DFT results

Within PBEsol ΔSCF on r²SCAN+rVV10 geometries, a Cl atom (bonded to 3 Mo of the surface; one of 2 alike) of the adsorbed product of the step MoCl4* → MoCl3* + Cl* (earlier: MoCl5 dissociates at its bond to Cl) on bare Mo(110) surface (θ = 0.89 nm⁻²) (remark: its lab check passed, but had no case like this; the product may have lower forms) is found to have a Cl 2p3/2 binding energy (referenced to the Fermi level, calibrated to one measured line) of 199.37 eV.

Within hybrid DFT (HSE06), wurtzite Al₀.₆₇Sc₀.₃₃N in which Be replaces 4.17% of the cations and O replaces 4.17% of the anions (no applied stress, one SQS realization with cell contents Al₃₀Sc₁₆Be₂N₄₆O₂, uniformly poled (one domain)) (remark: the same calculation in r2SCAN+rVV10 missed its lab check) is found to have a 33 component of the piezoelectric strain tensor d of 23.0 pm/V, a 31 component of the piezoelectric strain tensor d of -8.2 pm/V, a 15 component of the piezoelectric strain tensor d of -2.1 pm/V and a piezoelectric strain coefficient d33,f of a laterally clamped film, along c of 12.78 pm/V.

the aqueous equilibrium [MoO2F4]²⁻ + HF ⇌ [MoOF5(OH)]²⁻ was studied in ωB97M-V/SMD//B3LYP-D4 with 12 explicit outer waters (remark: not checked against measurements, and ωB97M-V/SMD's mean absolute error on binding constants is 1.8 log units), where its log K value for the reaction at 25 °C equals -16.8 and its ΔG°_rxn(25 °C) equals 96.1 kJ/mol.

A C atom (in C2H6N; bonded to 3 H and N; C-N 1.47 Å) of the adsorbed product of the step SiMe3(NMe2) → SiMe3* + NMe2* on clean monoclinic HfO₂(1̄11) surface (θ = 0.76 nm⁻²) was studied in PBEsol ΔSCF on r²SCAN+rVV10 geometries (remark: its lab check passed, but had no case like this; the product may have lower forms), where its binding energy E_b of the carbon 1s level with respect to the vacuum level of the surface without adsorbates (calibrated to one measured line) equals 290.02 eV.

Within DFT-LDA, the polar Pca2₁ phase of HfO₂ with 6.25 cat.% Y and F on 3.12% of anion sites (no applied stress, one SQS realization with cell contents Hf₃₀Y₂O₆₂F₂) (remark: not checked against measurements) is found to have a calculated band-gap energy (counting any defect levels) of 4.34 eV.

Within r²SCAN+rVV10, TaCl₅ adsorbed on the clean RuAl(110) surface (coverage 1.00 × 10¹⁴ cm⁻², molecular state) (remark: this method missed its lab check; at best metastable, as a reacted form is lower in r2SCAN+rVV10) is found to have an adsorption energy E_ads (negative = exothermic) of -3.54 eV.

Gallium replacing carbon in 4H-SiC (4H, hexagonal carbon site, -1 charge state, defect density 1e20 cm⁻³, electron-phonon scattering neglected, isotropic average) was studied in PBEsol (partly with r²SCAN force constants) + T-matrix and Boltzmann transport (remark: the same calculation in r2SCAN missed its lab check on dopants that give free carriers; the defect's scattering is probably a little low), where its lattice thermal conductivity suppression (1 − κ_L/κ_L,0) at 300 K equals 62 % and its excess thermal resistivity at 300 K equals 3.9 m K/kW.

Within r²SCAN+rVV10, InMe3 adsorbed on a free sheet of graphene (coverage 0.77 × 10¹⁴ cm⁻², molecular state) is found to have a minimum nonbonded In(ads)···C(surf) distance of 3.17 Å.

polar orthorhombic (Pca21) ZrO₂ ((001) film, equibiaxial strain -1% (tensile positive)) was studied in r²SCAN+rVV10 (remark: not checked against measurements), where its mean static relative permittivity at constant strain equals 24.1, its ε_⊥ (static, normal to the film plane, fixed strain) equals 26.1, its one third of the trace of the optical dielectric tensor equals 5.07, its static dielectric constant for E ∥ a (long axis), clamped cell equals 20.7, its ε_b at fixed strain (static) equals 25.5 and its static k value along the polar c axis at fixed strain equals 26.1.

Carbon replacing silicon neighboring a nitrogen vacancy defect in β-Si₃N₄ (charge -2, spin 1/2, on the N site with 3 Si at a mean 1.74 Å, about C1 symmetry, nucleus: C with 2 N at 1.45 to 1.47 Å and 1 Si at 1.97 Å, part of the defect and with the most spin) was studied in hybrid DFT (HSE06), where its ¹³C hyperfine A-tensor eigenvalue closest to zero equals 126 MHz, its intermediate-magnitude principal value of the ¹³C hyperfine tensor equals 127 MHz, its largest-magnitude principal component of the carbon-13 HFC tensor equals 347 MHz and its part of the ¹³C hyperfine constant a_iso due to core-electron spin polarization equals -84.3 MHz.

Within rev-vdW-DF2, the band of the twist of CH2 bonded to C and three Ru (mixed with the wag of CH2 bonded to C and three Ru; one mode per cell) at the reacting site before the step Et* + H* → C2H6 (earlier: C2H6 dissociates at a bond to H) on bare Ru(0001) (1.0 nm² cell) (remark: not checked against measurements) is found to have an IR band intensity per simulation cell (electric field along the surface normal) of 0.5 km/mol.

Within r²SCAN+rVV10, a freestanding (101)-oriented Hf₀.₅Zr₀.₅O₂ thin film 8 cation layers thick, cut from the ferroelectric orthorhombic Pca2_1 phase (polar along c, Hf and Zr ordered in alternate layers, positive face with 3 adsorbed H₂O minus 1 H⁺, negative face with 3 adsorbed H₂O plus 1 H⁺, all per 37 Å²) (remark: not checked against measurements) is found to have an eff. coordination no., cation layer 7 from the positive-polarization side of 6.9 and an eff. coordination no., cation layer 8 from the positive-polarization side of 6.3.

the aqueous cleavage of the Ge-Ge bond of GeH2(GeH3)-GeH3 (a cluster model of germanium) by water (helped by NH3) (3 further explicit waters, etchant at 1 mol/L, direct path with no adduct) was studied in ωB97M-V/C-PCM//B3LYP-D4 (remark: this method missed its lab check), where its ΔG of the reactant complex vs. separated reactants (25 °C) equals 45.1 kJ/mol, its Gibbs free energy change from the separated reactants to the bond-cleaved intermediate bearing a new group on the central atom at 25 °C equals 124.7 kJ/mol, its Gibbs free energy change from the isolated reactants to the second transition state (hydrogen transfer) at 25 °C equals 148.2 kJ/mol and its relative Gibbs energy of the post-reaction complex (25 °C, separated reactants as zero) equals 50.2 kJ/mol.

Within ωB97M-V//ωB97X-D3(BJ), the gas-phase dissociative ionization e⁻ + Ru(dmbd)(CO)3 → Ru(CO)3 + dmbd⁺ + 2 e⁻ (dmbd: 2,3-dimethylbutadiene) (remark: not checked against measurements) is found to have a thermochemical reaction threshold ΔE(0 K) of 11.25 eV.

Within HSE06-D3(BJ)//r²SCAN+rVV10, the reaction Si* + CF3COOH(g) → Si(CF3COO)* + H* (on O) at a top Si atom (originally bonded to 4 O) on amorphous SiO2 with 1.4 free OH per nm² (1.45 nm² cell) (remark: not checked against measurements; one patch of a glass that a learned potential made; the site is in a strained three-membered ring; the surface is metastable, as it has a lower form) is found to have a ΔE_rxn for the ligand-uptake step of -1.66 eV.

A Zn atom (bonded to 4 O; 3.50 Å from the defect) at an O vacancy holding two H (charge 0; as two H on metals; the missing O was bonded to 2 In and 1 Zn; nearest metals Zn at 1.9 Å, In at 2.0 Å, In at 2.1 Å, In at 3.1 Å and In at 3.4 Å) in a-In-Zn-O (cation ratio In:Zn = 1:1) was studied in DFT (r2SCAN) (remark: such values missed their lab check; a learned potential made the glass; includes a lasting rearrangement of the glass), where its C_Q(⁶⁷Zn) equals -26.5 MHz and its electric-field-gradient (EFG) asymmetry η equals 0.62.

the gas-phase reaction WCl5 + Si(NH2)(OSiH3)3 → W(NH2)Cl4 + SiCl(OSiH3)3 (second reactant: a molecular model of an amino group on oxide; surface modeled: silicon oxynitride) was studied in r²SCAN-D4//ωB97X-D3(BJ) (remark: not checked against measurements; strong spin-orbit coupling is left out), where its enthalpy change of the reaction at 298 K equals -52.4 kJ/mol.

Within DFT (PBEsol), polar orthorhombic (Pca21) ZrO₂ with La on 12.5% of the cation sites and compensating vacancies on 3.12% of the O sites, with the dopants filling adjacent cation planes in turn, normal to the polar phase's b axis (no applied stress, Zr₂₈La₄O₆₂ model cell, single-domain crystal, axis convention: 1 the longest axis, 3 parallel to P on the fluorite-referenced branch) (remark: not checked against measurements; linear only in small strains; functionals disagree widely) is found to have a 33 component of the piezoelectric strain tensor d of -2.2 pm/V and a piezoelectric strain coefficient d33,f of a laterally clamped film, along c of -3.18 pm/V.

Within ωB97M-V//ωB97X-D3(BJ), gas-phase bond cleavage in SF₅Cl⁻ yielding SF₅ + Cl⁻ (remark: not checked against measurements) is found to have a 0 K dissociation energy of 1.56 eV.

Rh_5 on a bare (110)-oriented rutile TiO₂ substrate (minimum-energy configuration found, non-reacted with the surface) was studied in DFT (PBEsol) (remark: the same calculation in r2SCAN+rVV10 missed its lab check; depends on the slab's thickness), where its per-atom dissociation energy of the supported cluster into isolated adatoms equals 1.39 eV, its E_(N−1) + E_1 − E_N (adsorbed clusters and isolated adatom) equals 2.24 eV, its excess energy per atom relative to the bulk metal equals 2.09 eV, its E_b/n relative to isolated gas-phase atoms (positive = bound) equals 4.59 eV and its energy cost of dividing into two surface-bound clusters with 3 and 2 atoms equals 2.66 eV.

Within scalar-relativistic r²SCAN, an isolated neutral Sc–Lu atom pair (lowest electronic state found, unrestricted calculation) is found to have a net unpaired electron count at an internuclear distance of 1.3 Å of 4, a net unpaired electron count at an internuclear distance of 1.4 Å of 4, a net unpaired electron count at an internuclear distance of 1.5 Å of 4, a net unpaired electron count at an internuclear distance of 1.6 Å of 4, a net unpaired electron count at an internuclear distance of 1.8 Å of 4 and a net unpaired electron count at an internuclear distance of 2 Å of 4.

the gas-phase dissociative electron attachment e⁻ + TiCpH3 → TiCpH2⁻ + H was studied in ωB97M-V//ωB97X-D3(BJ) (remark: not checked against measurements; unsure, as CCSD(T) disagrees), where its thermochemical reaction threshold ΔE(0 K) equals 1.30 eV.

Within transition-state theory on optB88-vdW//r²SCAN+rVV10, the reaction O-H* + Mo(NMe2)4 → O-Mo(NMe2)3* + HNMe2 (Mo(NMe2)4 = tetrakis(dimethylamido)molybdenum) at a full inhibitor layer of bis(dimethylamino)dimethylsilane (bound by SiMe2(NMe2)2 + H* → SiC4H12N* + C2H7N; 1.8 per nm²), less one molecule per cell, on OH-terminated amorphous Al₂O₃ (7.2 OH nm⁻²) (10 Pa gas pressure, 1.11 nm² cell) (remark: not checked against measurements; an unconfirmed saddle; its electronic state is in doubt; one patch of a glass that a learned potential made; the slab has a lower form; with estimated vibrations) is found to have a log10 of the net rate per site in s⁻¹ at 150 °C, ignoring competing reactions of 4.1, a log10 of the net rate per site in s⁻¹ at 250 °C, ignoring competing reactions of 3.0 and a log10 of the net rate per site in s⁻¹ at 350 °C, ignoring competing reactions of 1.6.

the gas-phase dissociative ionization e⁻ + B2Br4 → BBr2BBr⁺ + Br + 2 e⁻ (parent molecule: diboron tetrabromide) was studied in PBE0-D3(BJ)//ωB97X-D3(BJ) (remark: not checked against measurements), where its thermochemical reaction threshold ΔE(0 K) equals 11.40 eV.

the reaction Rh(MeCp)(chd)* + O* → Rh(cyclo[CH2CHCHCHCHCH])(MeCp)* + OH* on Rh(211) (chd: 1,3-cyclohexadiene) was studied in harmonic transition-state theory on RPBE//rev-vdW-DF2, where its log10 of the forward rate coefficient in s⁻¹ per surface site at 200 °C, for unit coverages of the reactants equals 4.8, its log10 of the forward rate coefficient in s⁻¹ per surface site at 300 °C, for unit coverages of the reactants equals 6.3 and its log10 of the forward rate coefficient in s⁻¹ per surface site at 400 °C, for unit coverages of the reactants equals 7.3.

Within ωB97M-V//ωB97X-D3(BJ), the gas-phase ion-pair formation e⁻ + dmbd → CH3CCH2⁺ + CH3CCH2⁻ + e⁻ (parent molecule: 2,3-dimethyl-1,3-butadiene) (remark: not checked against measurements) is found to have a thermochemical reaction threshold ΔE(0 K) of 11.31 eV.

Within B2GP-PLYP-D3(BJ)//ωB97X-D3(BJ), gas-phase negative ion formation via e⁻ + PF₂Br → PFBr⁻ + F (remark: not checked against measurements) is found to have a thermochemical reaction threshold ΔE(0 K) of 3.90 eV.

N_O in amorphous In-Ga oxide (In:Ga = 1:5) (relative to half a molecule each of N₂ and O₂, electron chemical potential at the CBM, O site with original nearest neighbours Ga at 1.87, 1.94 Å and In at 2.16 Å) was studied in DD-PBE0 (remark: a learned potential made the glass; not checked against measurements, and a related check on crystals missed; one site in one model; includes a lasting rearrangement of the glass), where its defect formation energy E^f[X^q] for q = +1 equals 6.25 eV.

Within DFT (r2SCAN), a vacancy of O next to a vacancy of Zr in ZrSiO4 (space group I41/amd) (in its lowest form at each charge) (remark: not checked against measurements) is found to have a lowest principal elastic dipole moment at charge -2 and E_F = E_v (positive sign: defect expands the lattice) of 7.1 eV, an elastic dipole P_mid (intermediate eigenvalue, positive for outward expansion of the crystal), charge -2, E_F = VBM of 10.1 eV and an elastic dipole tensor, max. principal value (q = -2, E_F at VBM, > 0 for expansion) of 23.7 eV.

Within PBE0-D3(BJ)//ωB97X-D3(BJ), the gas-phase dissociative electron attachment e⁻ + SnMeCl3 → SnCl3⁻ + CH3 (remark: not checked against measurements) is found to have a thermochemical reaction threshold ΔE(0 K) of -1.19 eV.

Within DFT (r2SCAN), an O atom (bonded to 1 In and 2 Zn; 3.71 Å from the defect) at an O vacancy holding two H (charge 0; as two H on metals; the missing O was bonded to 2 In, 1 Ga and 1 Zn; nearest metals Zn at 2.0 Å, Ga at 2.4 Å, In at 2.5 Å, In at 2.5 Å and Ga at 3.3 Å) in amorphous InGaZnO₄ with a low mass density of 4.75 g cm⁻³ (remark: not checked against measurements; a learned potential made the glass; with the core hole its sign may differ) is found to have an O 1s BE shift (initial state only) vs. mean O BE of the defect-free film of -0.44 eV and an initial-state contribution to the O 1s binding energy shift, referenced to the same atom with no defect present of 0.14 eV.

the gas-phase reaction InMe2(iPr-amd) → InMe2 + iPr-amd (iPr-amd: N,N'-diisopropylacetamidinato) was studied in CCSD(T)//PBE0-D3(BJ) (remark: not checked against measurements), where its bond-breaking enthalpy at 298 K equals 370.9 kJ/mol.